Computed values

CuSbTe2 (#33) was studied in r2SCAN+rVV10, where its calculated E_gap equals 0.42 eV.

C9H14O5 (#4) was studied in HSE06, where its calculated E_gap equals 5.86 eV.

Within HSE06, Rb2Na2BaSb2 (R-3m) is found to have a calculated E_gap of 1.31 eV.

Within r2SCAN+rVV10, AgInGa4Te8 (#5) is found to have a calculated E_gap of 0.57 eV.

Ag2HgAuF8 (#2) was studied in HSE06, where its calculated E_gap equals 0.00 eV.

Within HSE06, CePaV2O8 (#5) is found to have a calculated E_gap of 1.47 eV.

SrMnFeP2 (#119) was studied in HSE06, where its calculated E_gap equals 0.13 eV.

Within HSE06, Rb3Cr2Cl7 (I4/mmm) is found to have a calculated E_gap of 0.00 eV.